Computed values

[rev-vdW-DF2] single Pd adatom on hydroxylated α-Al2O3(0001), with 15.3 bridging OH per nm², unreacted with the surface (remark: the same calculation in r2SCAN+rVV10 missed its lab check): binding energy against the free atom (positive if bound) = 1.22 eV
[r²SCAN ΔSCF on r²SCAN+rVV10 geometries] Ir(111), with a quarter layer of O in fcc hollows (2×2), O atom (bonded to C; accepting an H bond from O) of intact adsorbed acetylacetone (enol), coverage 0.98 per nm² (remark: not checked against measurements; a bond of the surface opens): core-level O 1s binding-energy shift (relative to O bonded to C in gaseous Hacac, after adding the adsorbate-free surface's work function) = -0.96 eV, initial-state part of the O 1s shift (relative to O bonded to C in gaseous Hacac, after adding the adsorbate-free surface's work function) = 1.35 eV, final-state (screening) part of the O 1s shift (relative to O bonded to C in gaseous Hacac, after adding the adsorbate-free surface's work function) = -2.31 eV
[LAK on r²SCAN geometries] low-density a-InGaZnO4 (ρ = 5.24 g/cm³), O atom (bonded to 1 In, 1 Ga and 2 Zn; 2.57 Å from the defect) at interstitial H (charge -1; as H on metal; nearest metals Ga at 1.5 Å, Zn at 2.7 Å, Ga at 2.8 Å, Ga at 3.0 Å and In at 3.0 Å) (remark: such values missed their lab check; a learned potential made the glass; usually not the lowest form at this charge): quadrupole coupling C_Q of ¹⁷O = -3.73 MHz
[r2SCAN] Ga-Zn-O in the amorphous phase (Ga:Zn at. ratio 2:1), O atom (bonded to 3 Ga; to 2 Ga and 1 Zn without the defect; 1.63 Å from the defect) at an O vacancy (charge +2; the missing O was bonded to 3 Ga; nearest metals Ga at 2.0 Å, Ga at 2.2 Å, Ga at 2.4 Å, Zn at 3.1 Å and Ga at 3.1 Å) (remark: not checked against measurements; a learned potential made the glass; without the cell's charged background, about 0.2 eV higher per unit of positive charge; with the core hole its sign may differ): initial-state O 1s binding-energy shift (relative to its element's mean in the defect-free film) = 0.85 eV, initial-state O 1s binding-energy shift (relative to the same atom without the defect) = 1.17 eV